Calculated properties

| formula | system | method | remark | net number of Co atoms deposited per unit area per cycle at 400 °C [atoms/nm²] | net number of Si atoms deposited per unit area per cycle at 400 °C [atoms/nm²] |
|---|---|---|---|---|---|
| thermal ALD of CoSi on Co/Si-terminated CoSi(100) from CoCp2, then Si2H6 | doses: 10 Pa for 2 s then 100 Pa for 10 s, with 5 s purges | a mean-field microkinetic model on RPBE//rev-vdW-DF2 (worse than guessing on published processes) | this model missed its lab check; growth from the precursor alone may be false; the model has no sink for the precursor's carbon, so any that stays limits growth; no growth of CoSi, with solid C favoured; that may be false, as this functional puts deposition too far uphill | 0.013 | 0.026 |